Simulation summary

Q: What does r2SCAN+rVV10 give for KGdO2 (R-3m)?
A: The G is 52 GPa and the E-modulus is 131 GPa.

Task: estimate the r2SCAN result for Sc2Zr3Ga3 (P63/mcm) (NSP calculation).
Answer: heat of formation -0.58 eV per atom

Task: estimate the G0W0 with the Wannier-Mott model (from r2SCAN) result for MgGaSe2Br (P3m1) (remark: with the Wannier-Mott model standing in for that equation).
Answer: theoretical optical gap E_opt from G_0W_0 plus the Bethe-Salpeter equation 2.58 eV

Q: What does r2SCAN give for TiAu2 (Cmcm)?
A: The crystal density is 14.55 g/cm^3, the signed distance to the hull of all other phases (positive above) is -66 meV per atom, the atomisation energy per atom is 4.33 eV per atom and the Fermi-level density of states is 0.33 per eV per atom.

Q: What does HSE06 give for CaY2HfO6 (R3)?
A: The cell volume per atom is 13.9 Å³ per atom.

Task: estimate the HSEsol result for KLiTe (P4/nmm).
Answer: theoretical E_g^dir 3.30 eV, crystal density 3.31 g/cm^3 and signed distance to the hull of all other phases (positive above) -59 meV per atom

Task: estimate the r2SCAN result for BaPbF4 (P4/mmm).
Answer: cell volume per atom 18.5 Å³ per atom

Q: What does r2SCAN give for Gd4CO4 (R-3m)?
A: The crystal density is 8.61 g/cm^3, the signed distance to the hull of all other phases (positive above) is 32 meV per atom and the atomisation energy per atom is 6.73 eV per atom.